Computed values

| Formula | Space group | Case | Method | Remark | Result |
|---|---|---|---|---|---|
| cubic gallium(III) phosphide | - | complex of a vacant Ga site and a H interstitial, charge 0, spin 1, about C3v symmetry, nucleus: Ga with 4 P at 2.34 to 2.37 Å, 2.34 Å from the atom with the most spin, mean of 3 alike | HSE | the isotropic part lacks core polarization | gallium-69 contact hyperfine constant -24.8 MHz; ⁶⁹Ga anisotropic hyperfine parameter b (A∥ = a + 2b) -0.67 MHz |
| stibnite antimony sulfide | - | Br on the S site, substitutional on Wyckoff letter c (multiplicity 4), antimony coordination number 3, mean neighbour distance 2.75 Å | DD-RSH-CAM | this method missed its lab check | highest stable defect charge state 1 e; lowest thermodynamically stable charge state -1 e |
| an O vacancy near the interface of orthorhombic HfO2(100) on amorphous Al2O3 | - | 0.1 Å into the amorphous Al2O3 from interface 2, at a site bonded to 2 Al + 2 Hf | r²SCAN | one site in one model; the glass itself may hold the carrier; the same calculation in HSE06 missed its lab check | E(0/-1) − Ev, orthorhombic HfO2 4.50 eV; E(-1/-2) − Ev, orthorhombic HfO2 4.70 eV |
| In-Ga-O in the amorphous phase (In:Ga at. ratio 1:1) | - | O atom (bonded to 3 Ga; 3.01 Å from the defect) at an O vacancy (charge 0; the missing O was bonded to 1 In and 2 Ga; nearest metals Ga at 1.5 Å, In at 1.6 Å, Ga at 2.6 Å, Ga at 3.3 Å and In at 3.4 Å) | HSE06 on r2SCAN geometries | such values missed their lab check; a learned potential made the glass | oxygen-17 quadrupolar coupling C_Q 6.50 MHz |
| SiH3SiH2SiH2/Cl-covered δ-Ni2Si(100) (b < a < c, Ni-terminated, 5.7 Cl/nm²) | - | A = 1.05 nm² | RPBE//rev-vdW-DF2 | the same calculation in rev-vdW-DF2 missed its lab check on clean surfaces; an adsorbate has partly split | formation energy relative to SiH4(g) and H2(g) -0.13 eV; change in adsorption energy relative to the clean surface (positive = weaker binding) 2.36 eV |
| CHC(O)O* → CC(O)O* + H* on Rh(100) | - | - | r2SCAN+rVV10//rev-vdW-DF2 | the same calculation in rev-vdW-DF2 missed its lab check | barrier height from the adsorbed reactant to the transition state 0.76 eV |
| rhombohedral BaTiO3 | R3m | Nb on Ti's site | DD-RSH-CAM | this method missed its lab check on levels | 300 K emission peak width (FWHM) for capture of a VBM hole by the 0 charge state 0.73 eV |
| near-interface Si dangling bond with three C neighbours in SiO2 on the polar 4H-SiC surfaces | - | 0.8 Å into the 4H-SiC from interface 1, the Si face, (0001), of 4H-SiC against SiO2, total charge 0, reaction: Si-H + H′2 → Si-H′ + HH′ | HISS | one path at one site in one model; an end point may not be fully relaxed; the reactants have a lower arrangement; the same calculation in HSE06 missed its lab check | forward barrier height 2.91 eV |
| interstitial O in the coincidence interface of NiSi2(111), terminated by Si, with TiN(111), terminated by N | - | 0.88 nm² of interface per solute atom, surface cell ratio 7:12, relative rotation 10.9°, residual TiN strain -2.8% / -2.8% | r²SCAN | not checked against measurements; an idealized interface, with no sites tried inside the TiN | energy of the solute at its most stable segregation site minus that at an interstitial site in bulk NiSi2 -1.76 eV |
| grain boundary diffusion of Sn in bcc Mo along the Σ3(111)[1-10] symmetric tilt boundary | - | - | GGA-PBEsol | the same calculation in r2SCAN missed its lab check | segregation energy, E_seg, with respect to the most stable bulk site in Mo (negative for attraction) -0.99 eV |
| first intermediate in the aqueous cleavage of the Ge-Ge bond of GeH(GeH3)(OH)-GeH3 (a cluster model of germanium) by F⁻ with NH4⁺ | - | 3 further explicit waters, etchant at 1 mol/L, its parts already together, direct path with no adduct; at this point: with the bond broken and a new group on the center | B3LYP-D4/C-PCM | - | Ge-Ge bond distance (bond to the leaving group) 4.251 angstrom; Ge–F bond distance (new bond) 1.828 angstrom; entering group–reaction centre–leaving group bond angle 95 ° |
| pre-reactive complex for gas-phase ligand exchange between MoO2Br2 and In(CH3)3 to form MoO2(CH3)Br and In(CH3)2Br | - | calculated as a singlet | ωB97X-D3(BJ) | - | molybdenum–bromine distance for the bond that the reaction cleaves 2.37 angstrom; Mayer bond order of the Mo–Br bond broken in the reaction 1.07; indium–carbon distance for the bond that the reaction cleaves 2.16 angstrom; Mayer bond order of the In–C bond broken in the reaction 1.01; molybdenum–carbon distance for the bond that the reaction forms 3.69 angstrom; Mo–C Mayer BO (bond made in the reaction) 0.04 |
| initially bare NbN(100), after replacing 10.3 N per nm² by 3 F each | - | removal of one surface atom as NF3(g), 0.78 nm² cell | rev-vdW-DF2//r2SCAN+rVV10 | not checked against measurements; a rebuilt layer, which a real surface needn't reach; an upper bound; the slab may be too thin | removal energy at the easiest site found, with any ligands taken from the surface 13.56 eV |
| In-Zn-O in the amorphous phase (In:Zn at. ratio 1:3) | - | O atom (bonded to 4 Zn; 2.85 Å from the defect) at an O vacancy holding one H (charge -1; as H on metal; the missing O was bonded to 1 In and 3 Zn; nearest metals Zn at 1.5 Å, Zn at 1.9 Å, In at 2.2 Å, Zn at 2.7 Å and Zn at 2.9 Å) | r²SCAN | not checked against measurements; a learned potential made the glass; it may ionize in a larger cell; metals trap two of the electrons, and in HSE06 such forms are almost never as stable as charge +1; without the cell's charged background, about 0.2 eV higher per unit of positive charge; with the core hole its sign may differ | initial-state ΔBE(O 1s) vs. the O mean in the defect-free film -0.02 eV; ΔEB(O 1s, initial state) with respect to the same site in the defect-free cell -0.14 eV |
| sublimation 1/2 Zr2(C6H15NSi)2(NMe2)4(s) → ZrC10H27N3Si(g) (C6H15NSi has SMILES CC[Si]([N-2])(CC)CC) | - | hypothetical molecular crystal, P21/c, primitive cell containing 2 f.u., structure prototype: the Ti analog | r2SCAN-D4//rev-vdW-DF2 | the same calculation in rev-vdW-DF2 missed its lab check on differences between like compounds | vibrationless sublimation energy Δ_subE at 0 K 308.1 kJ mol⁻¹; latent heat of sublimation at 298 K 305.7 kJ mol⁻¹ |
| zinc-blende GaAs | F-43m | O on As's site next to Te on As's site, charge +1, spin 1/2, about C1 symmetry, nucleus: Ga with 4 As at 2.45 Å, 4.05 Å from the atom with the most spin, the lower in isotropic coupling's size of 2 such | DD-PBE0 on HSE06 geometries | this charge is never the stable one | integrated spin magnetization in the atom's Voronoi volume 0.023 electrons |